DFT results

With r2SCAN, we obtain for Zn3P2S8 [P-4n2] a mass per unit volume of 3.06 g/cm3, a decomposition energy (negative if stable) of -4 meV/atom and a cohesive energy of the solid of 3.24 eV per atom. Calculations on a (10-10) slab of titanium aluminum oxide (Ti2AlO) [P63/mmc] (slab: large) with RPBE yield a fluorine adsorption energy calculated with the RPBE functional of -1.675 eV. Calculations on ScPd2Sn2 intermetallic [Pmmn] with r2SCAN+rVV10 yield a net magnetization of 0.00 μB/atom. With r2SCAN, we obtain for iron silicide (FeSi3) [P21/m] a shear elastic modulus of 106 GPa and a Young's modulus of elasticity of 260 GPa. With r2SCAN, we obtain for a (10-10) slab of MgZn2-type YRe2 a surface energy σ of 2.14 J m⁻². With r2SCAN+rVV10, we obtain for a (101) slab of BaC2O2N4·3H2O [Pnma] a surface energy σ of 0.23 J m⁻². Calculations on Li4Cu3Mn3Sn2O16 [Cm] with r2SCAN+U yield a net magnetization of 0.21 μB/atom. With the study of adsorption in BEEF-vdW (on RPBE's structures), we obtain for a (100) slab of A15 Mo3Ga a Bayesian error estimate for the CO adsorption energy (BEEF-vdW) of 0.15 eV. With r2SCAN, we obtain for titanium tin nitride (Ti3SnN) [Pm-3m] a Wulff-averaged surface energy of 1.545 J m⁻², a proportion of the equilibrium particle surface occupied by the dominant facet type of 40 %, a flatness of the equilibrium crystal habit of 1, an elongation of the Wulff polyhedron of 1, a particle sphericity from the Wulff construction of 0.95 and a formation energy of a 5-nanometer particle of -0.798 eV per atom. With r2SCAN, we obtain for HfZrAs [Pnnm] a mass per unit volume of 9.54 g/cm3, a decomposition energy (negative if stable) of -14 meV/atom, a cohesive energy of the solid of 5.98 eV per atom and a total DOS at the Fermi energy of 0.53 per eV per atom. Calculations on the (001) surface of MgZr2Cu [P4mm] with PET-MAD yield a MLIP molecular adsorption energy of H2 (MLIP-relaxed structures) of -0.06 eV. Calculations on lanthanum yttrium copper oxide (La3YCu28O48) [Fm-3] with r2SCAN+U yield a mass per unit volume of 6.55 g/cm3 and a decomposition energy (negative if stable) of 88 meV/atom. With r2SCAN, we obtain for a (101) slab of strontium zinc oxide [Pnma] an ionization energy of 4.26 eV. Calculations on Dy3Sb5O12 [I-43m] with r2SCAN (remark: 4f moments left out) yield a net magnetization of 0.00 μB/atom. With r2SCAN, we obtain for scandium zirconium tin silicide (ScZr30Sn18Si5) [R-3m] a B_0 of 113 GPa. Calculations on bismuth nickel telluride (BiNi2Te2) [P63/mmc] with r2SCAN+rVV10 yield a cell volume per atom of 21.8 A^3/atom. Calculations on the Mg interstitial in Zr6P2O [C2/m] with r2SCAN yield a binding energy (BE) of one additional Mg atom of -4.36 eV, a single-Mg insertion potential of -2.18 V, a change in cell volume induced by one extra magnesium atom of 26.4 Å3 and a change in total magnetic moment of the cell on adding one Mg atom of 0.00 μ_B. With r2SCAN with independent particles and HSE06's gap, at 589 nm, we obtain for KLaS2 [R-3m] (gap: HSE06, wavelength: 589, thickness: 500) a refractive index at 589 nm (for photon energies below the direct gap) of 2.21 and a double refraction at 589 nm (if that is longer than the direct-gap wavelength) of 0.142. With r2SCAN+rVV10, we obtain for MnSbSe4 [P2/m] a highest magnetic moment on any atom of 3.31 μ_B, a saturation magnetization of 0.22 T, a spin polarization ratio at the Fermi energy (absolute value) of 0.00 % and an energy advantage of parallel spin alignment over the best alternative arrangement of 25 meV per magnetic atom. Calculations on scandium copper oxide (Sc3CuO) [Pm-3m] with r2SCAN+rVV10 yield a mass per unit volume of 4.45 g/cm3, a decomposition energy (negative if stable) of 107 meV/atom, a cohesive energy of the solid of 5.32 eV per atom and a total DOS at the Fermi energy of 0.74 per eV per atom. Calculations on a (001) slab of CuIn2AsTe2 [I-4m2] with HSE06, as a correction to r2SCAN+rVV10 yield an ionization energy (HSE06) of 5.03 eV and a HSE06 electron affinity of the most stable surface of 4.24 eV. With RPBE, we obtain for a (20-1) slab of Nd3CuGa3 intermetallic [C2/m] (remark: on (20−1), C next to Nd, H to Ga and Nd) a dissociative adsorption barrier of gas-phase CH4 (RPBE) of 1.183 eV, a RPBE transition-state energy for CH4 dissociation of 1.18 eV and a dissociative chemisorption energy of CH4 with fragments on neighbouring sites at the RPBE level of 0.52 eV. With r2SCAN, we obtain for Co3Ni2 intermetallic [R-3m] a B_0 of 218 GPa. With HSE06, we obtain for Li3Ca2SbO6 [C2/m] a ΔH_f of -2.25 eV per atom. Calculations on LiNiFeO4 [C2/c] with r2SCAN+U yield a cell volume per atom of 9.8 A^3/atom. With r2SCAN, from the Fermi surface, we obtain for Cr3Ni12Zn intermetallic [P4/mmm] an average plasma frequency of 3.40 eV. With HSE06, we obtain for ErAlGeO5 [Pbam] a mass per unit volume of 6.92 g/cm3 and a decomposition energy (negative if stable) of -11 meV/atom. With r2SCAN, we obtain for La2Pd4Zn5 intermetallic [Fmmm] a Wulff-averaged surface energy of 1.17 J m⁻², a proportion of the equilibrium particle surface occupied by the dominant facet type of 29 %, a flatness of the equilibrium crystal habit of 1.06, an elongation of the Wulff polyhedron of 1.06, a particle sphericity from the Wulff construction of 0.96 and a formation energy of a 5-nanometer particle of -0.481 eV per atom. Calculations on Ga16WTe8Se31 [Cm] with HSEsol yield a cell volume per atom of 24.9 A^3/atom. With RPBE, we obtain for Ce2Ni4Ga3 intermetallic [Cmce] an oxygen adsorption energy calculated with the RPBE functional of -1.91 eV, a carbon adsorption energy calculated with the RPBE functional of 2.16 eV and a carbon adsorption energy minus oxygen adsorption energy calculated with the RPBE functional of 4.07 eV. With r2SCAN+rVV10, we obtain for strontium gallium oxide (Sr3Ga2O6) [I4/mmm] a cell volume per atom of 13.5 A^3/atom. Calculations on hexagonal MnNiGe [P63/mmc] with r2SCAN yield a net magnetization of 0.00 μB/atom.